learned potential, on a structure that it relaxed and DFT didn't predicts that the (10-10) surface of KMo3Se3 (space group P63/m) has a MLIP adsorption energy of H (MLIP-relaxed structure, no DFT relaxation) of 1.12 eV, an adsorption energy of OH predicted by a machine-learned interatomic potential on its own optimized structure, with no DFT optimization of 0.618 eV and a MLIP-predicted ΔE_H* − ΔE_OH* on a structure relaxed with the MLIP only of 0.50 eV.